First-principles data

crystal & symmetry & functional & remark & energy of mixing from Sc2AlN3 and Sc2GaN3 in the Cmc21 structure [meV/atom] \\
\hline
Sc$_4$AlGaN$_6$ & Cm & PBE0 & doubtful: it includes the strain energy of another functional's geometry & 1.838 \\